1. diamond cubic Si, substitutional Mn, charge -1, spin 2, about Cs symmetry, nucleus: Si with 4 Si at 2.33 to 2.36 Å, 3.94 Å from the atom with the most spin: r2SCAN on HSE06 geometries (remark: may be spin-contaminated) Voronoi atomic spin population ρ 0.018 electrons